[PET-MAD-S 1.6 (machine-learned potential)] ScTiNi [No. 62], Zr(Sc) defect, 1 in 8: substitution energy E_sub = 0.12 eV
[PET-OMat-S (machine-learned potential)] V2CrS6 [No. 2], In(Cr) defect, 1 in 4 (remark: doubtful: it includes the strain energy of another functional's geometry): substitution energy E_sub = 1.94 eV
[LDA] ScAl2Si2 [No. 164] (remark: doubtful: it includes the strain energy of another functional's geometry): ΔHf = -0.33 eV/atom
[BEEF-vdW] WPt2 [No. 71], Sb(W) defect, 1 in 9: N(E) within ~0.4 eV of EF = 0.551 states/eV per atom
[BLYP] FePt2Ni [No. 123], Cd(Ni) defect, 12.5% Cd: N(E) within ~0.4 eV of EF = 0.940 states/eV per atom, near-EF spin polarization = -58.39 %, total magnetic moment per cell = 36.68 μ_B, largest on-site spin moment = 3.207 μ_B
[HSE06] In3GaSe4Te4 [P1]: harmonic average of the effective mass of holes over crystal directions = 0.409 m_0
[PBEsol] La2RuPt3As4 [P-4m2], neutral As vacancy (site 2 of 3), 30-atom cell: N(E) within ~0.4 eV of EF = 0.600 states/eV per atom
[r2SCAN] W2Ru3Co3 [No. 187], Mo(W) defect (site 2 of 2), 1 in 6: N(E) within ~0.4 eV of EF = 0.818 states/eV per atom
[HSE06] LaRuSn(001) slab [No. 12], 19.9 Å film (remark: doubtful: it includes the strain energy of another functional's geometry): E_surf = 0.80 J/m²
[HSE06] BaPtPdAl2(110) slab [No. 67], 8.9 Å film: work function Φ = 3.19 eV
[r2SCAN+SOC] In6HgTe4 [No. 2] (remark: doubtful: it includes the strain energy of another functional's geometry): ΔHf = -0.24 eV/atom
[r2SCAN] Y3Au2Zn3, slab cut parallel to the (010) plane, about 10 Å thick (on the ordered crystal's own axes): work function Φ = 3.18 eV
[r2SCAN] La5As4Bi(110) slab [No. 139], 12.4 Å film: average nearest-neighbor distance = 3.055 Å, extent of the slab's atomic coordinates along the surface normal = 10.20 Å, minimum nearest-neighbour distance = 3.003 Å
[r2SCAN] NaTaN2 [I-42d], neutral Na vacancy, 32-atom cell, from the pure elements: defect formation energy = 3.74 eV
[SevenNet-0+D3(BJ) (machine-learned potential)] orthorhombic HfMo2O8: incompressibility = 54 GPa
[HSE06] NaBaSr3Ta3O12 [No. 166]: crystal density = 7.072 g/cm3, average nearest-neighbor distance = 2.140 Å, unit-cell edge length a = 11.59 Å, cell parameter along the c axis = 7.009 Å, mean separation ⟨d⟩ between barium and its 12 closest neighbors = 2.912 Å, mean separation ⟨d⟩ between strontium and its 12 closest neighbors = 2.880 Å
[PBEsol+D3(BJ)] Ga3Al3SbP2As3 [No. 8] (remark: doubtful: it includes the strain energy of another functional's geometry): ΔHf = -0.29 eV/atom
[r2SCAN+D3(BJ)-ATM+SOC] Sc5AsSe5 [C2/m], (100) surface, 17.1 Å film: N(E) within ~0.2 eV of EF = 0.428 states/eV per atom
[HSE06] HoPO4 [I41/amd], (110) surface, 7.3 Å film (remark: doubtful): valence band maximum below the vacuum level = 8.57 eV
[LAK] Ga3SiCN3 [Pm], neutral Si interstitial, 32-atom cell, from the pure elements (remark: doubtful: it includes the strain energy of another functional's geometry): defect formation energy = 9.61 eV
[GAM] YHfZn2 [No. 123], Cd(Zn) defect, 1 in 16 (remark: doubtful: it includes the strain energy of another functional's geometry): substitution energy E_sub = 0.49 eV
[PBEsol] V7Ru5(010) slab [No. 65], 12.6 Å film: N(E) within ~0.2 eV of EF = 0.887 states/eV per atom
[PBEsol] Pb3SSe2(010) slab [No. 11], 8.5 Å film: E_surf = 0.36 J/m²
[PBEsol] MgZrSb [No. 139] (remark: without LO-TO splitting): highest phonon wavenumber at q = 0 (without LO–TO splitting) = 245 cm⁻¹